DFT results

With DFT-r2SCAN, we obtain for an ordered alloy with B on 1 of 2 Al sites in AlN (P6₃mc, #186) (wurtzite-type AlBN₂, charge-neutral Cm cell, B ordered in full (0001) layers, (101̄0)[1̄21̄0] shear with the remaining stresses relaxed to zero) (remark: the cell distorts with no load, and only one orientation of that was followed; B has broken a bond, so the cell is no longer wurtzite) a Cauchy shear stress at 15.8% shear strain of 7.57 GPa and a Cauchy shear stress at 17.5% shear strain of 7.28 GPa.

Calculations on Mo3Si (Pm-3n) (Cr3Si-type structure, in shear on (011) along [100], other stresses relaxed) with DFT-r2SCAN yield a Cauchy shear stress at 1.4% shear strain of 1.67 GPa, a Cauchy shear stress at 3.5% shear strain of 4.18 GPa, a Cauchy shear stress at 7% shear strain of 8.29 GPa, a Cauchy shear stress at 10.5% shear strain of 12.2 GPa, a Cauchy shear stress at 14% shear strain of 15.8 GPa and a Cauchy shear stress at 17.5% shear strain of 18.9 GPa.

With DFT-PBEsol, we obtain for Co (P6₃/mmc, #194) ((0001)[11̄00] shear loading, all other σ_ij = 0) a Cauchy shear stress at 1.4% shear strain of 1.58 GPa, a Cauchy shear stress at 3.5% shear strain of 3.86 GPa, a Cauchy shear stress at 7% shear strain of 6.99 GPa, a Cauchy shear stress at 8.8% shear strain of 7.82 GPa, a Cauchy shear stress at 9.4% shear strain of 7.86 GPa and a Cauchy shear stress at 10.5% shear strain of 7.67 GPa.

With DFT-PBEsol, we obtain for CoSi₂ (Fm3̄m, #225) (fluorite structure, (110)[11̄0] shear, other stress components relaxed) a Cauchy shear stress at 1.4% shear strain of 0.72 GPa, a Cauchy shear stress at 3.5% shear strain of 1.78 GPa, a Cauchy shear stress at 7% shear strain of 3.55 GPa, a Cauchy shear stress at 10.5% shear strain of 5.43 GPa, a Cauchy shear stress at 14% shear strain of 7.33 GPa and a Cauchy shear stress at 17.5% shear strain of 9.26 GPa.

With DFT-r2SCAN, we obtain for Al₃Sc (Pm3̄m, #221) (L1₂ structure, shear on (110) along [001], all other stresses relaxed) (remark: past the first instability in r2SCAN) a Cauchy shear stress at 24.5% shear strain of 15.1 GPa, a Cauchy shear stress at 28% shear strain of 16.3 GPa, a Cauchy shear stress at 31.5% shear strain of 17.0 GPa, a Cauchy shear stress at 35% shear strain of 17.2 GPa and a Cauchy shear stress at 38.5% shear strain of 16.8 GPa.

Calculations on PtAl2 (Fm-3m) (fluorite-type structure, in shear on (110) along [1-10], other stresses relaxed) with DFT-r2SCAN yield a Cauchy shear stress at 1.4% shear strain of 0.51 GPa, a Cauchy shear stress at 3.5% shear strain of 1.25 GPa, a Cauchy shear stress at 7% shear strain of 2.52 GPa and a Cauchy shear stress at 10.5% shear strain of 3.87 GPa.

Calculations on Pt (Fm3̄m, #225) ((110)[11̄0] shear loading, all other σ_ij = 0) with DFT-r2SCAN (remark: a lower, probably false magnetic state was set aside; sensitive to the electronic smearing; past the first instability in r2SCAN) yield a Cauchy shear stress at 21% shear strain of 4.04 GPa, a Cauchy shear stress at 22.8% shear strain of 4.01 GPa and a Cauchy shear stress at 24.5% shear strain of 3.79 GPa.

With DFT-PBEsol, we obtain for IrO₂ (P4₂/mnm, #136) (rutile structure, shear on the (010) plane in the [001] direction, remaining stresses relaxed to zero) a Cauchy shear stress at 21% shear strain of 24.0 GPa, a Cauchy shear stress at 24.5% shear strain of 27.6 GPa, a Cauchy shear stress at 28% shear strain of 30.5 GPa, a Cauchy shear stress at 31.5% shear strain of 33.0 GPa, a Cauchy shear stress at 35% shear strain of 34.7 GPa and a Cauchy shear stress at 38.5% shear strain of 36.1 GPa.